DFT results

CaAuZn2Ga intermetallic in #44; r2SCAN; width of hyperbolic range 0.00 eV; mean interband ε2 from 800 to 2500 nm 30
AsC2Nb4Si in #187; r2SCAN; width of hyperbolic range 0.00 eV; mean interband ε2 from 800 to 2500 nm 34
Ca2YSc intermetallic in #99; r2SCAN; width of hyperbolic range 0.00 eV; mean interband ε2 from 800 to 2500 nm 36
TiNbS4 (titanium niobium sulfide) in #10; r²SCAN+rVV10; width of hyperbolic range 0.25 eV; mean interband ε2 from 800 to 2500 nm 7.3
HfZr3S6 (hafnium zirconium sulfide) in #12; r2SCAN; width of hyperbolic range 0.02 eV; mean interband ε2 from 800 to 2500 nm 12
Mg2Ga6Al intermetallic in #38; r2SCAN; width of hyperbolic range 0.00 eV; mean interband ε2 from 800 to 2500 nm 136
SrPdAs (strontium palladium arsenide) in #194; r2SCAN; width of hyperbolic range 0.61 eV; mean interband ε2 from 800 to 2500 nm 8.3
Ti4Nb2Mo intermetallic in #2; r2SCAN; width of hyperbolic range 0.00 eV; mean interband ε2 from 800 to 2500 nm 60
Sr2Au3Zn2 intermetallic in #63; r2SCAN; width of hyperbolic range 0.00 eV; mean interband ε2 from 800 to 2500 nm 39
Sr2CaPd4Bi3 intermetallic in #115; r²SCAN+rVV10; width of hyperbolic range 0.00 eV; mean interband ε2 from 800 to 2500 nm 26
Mg2MnNi3 intermetallic in #194; r2SCAN; width of hyperbolic range 0.00 eV; mean interband ε2 from 800 to 2500 nm 39
CaMg4In15 intermetallic in #123; r2SCAN; width of hyperbolic range 0.00 eV; mean interband ε2 from 800 to 2500 nm 89
Pt2AuZn6 intermetallic in #12; r2SCAN; width of hyperbolic range 0.00 eV; mean interband ε2 from 800 to 2500 nm 43
Ta2NbAu intermetallic in #65; r2SCAN; width of hyperbolic range 0.00 eV; mean interband ε2 from 800 to 2500 nm 53
BaPt2Ge2 (barium platinum germanide) in #139; r2SCAN; width of hyperbolic range 0.00 eV; mean interband ε2 from 800 to 2500 nm 30
HfZrPt2 intermetallic in #38; r2SCAN; width of hyperbolic range 0.00 eV; mean interband ε2 from 800 to 2500 nm 41
Ti6FePd in C2/m; r2SCAN; width of hyperbolic range 0.00 eV; mean interband ε2 from 800 to 2500 nm 45
IrAu2Sn6 intermetallic in #71; r2SCAN; width of hyperbolic range 0.00 eV; mean interband ε2 from 800 to 2500 nm 38
V2MoB4 (vanadium molybdenum boride) in #71; r2SCAN; width of hyperbolic range 0.00 eV; mean interband ε2 from 800 to 2500 nm 42
Ta3W2Mo3 intermetallic in #47; r2SCAN; width of hyperbolic range 0.00 eV; mean interband ε2 from 800 to 2500 nm 33
Ca3Zn8Al3 intermetallic in #71; r2SCAN; width of hyperbolic range 0.00 eV; mean interband ε2 from 800 to 2500 nm 55
CaMg3Zn3 intermetallic in #11; r2SCAN; width of hyperbolic range 0.00 eV; mean interband ε2 from 800 to 2500 nm 52
ScWRh6 intermetallic in #123; r2SCAN; width of hyperbolic range 0.00 eV; mean interband ε2 from 800 to 2500 nm 46
Sc3Ag2Al intermetallic in #65; r2SCAN; width of hyperbolic range 0.00 eV; mean interband ε2 from 800 to 2500 nm 23
Mg3Pd2Sn2 intermetallic in #12; r2SCAN; width of hyperbolic range 0.00 eV; mean interband ε2 from 800 to 2500 nm 26
ScPdZn intermetallic in #63; r2SCAN; width of hyperbolic range 0.00 eV; mean interband ε2 from 800 to 2500 nm 30
CaY2Ni4Ga2 intermetallic in #12; r2SCAN; width of hyperbolic range 0.00 eV; mean interband ε2 from 800 to 2500 nm 38
Sr2PtCu intermetallic in #11; r2SCAN; width of hyperbolic range 0.00 eV; mean interband ε2 from 800 to 2500 nm 16
ZrMnAl5 intermetallic in #123; r2SCAN; width of hyperbolic range 0.00 eV; mean interband ε2 from 800 to 2500 nm 40
Ca3Pt4In7 intermetallic in #12; r2SCAN; width of hyperbolic range 0.00 eV; mean interband ε2 from 800 to 2500 nm 52
Mg2CuIn intermetallic in #194; r2SCAN; width of hyperbolic range 0.07 eV; mean interband ε2 from 800 to 2500 nm 25
Sc5TaC4 (scandium tantalum carbide) in #12; r2SCAN; width of hyperbolic range 0.00 eV; mean interband ε2 from 800 to 2500 nm 23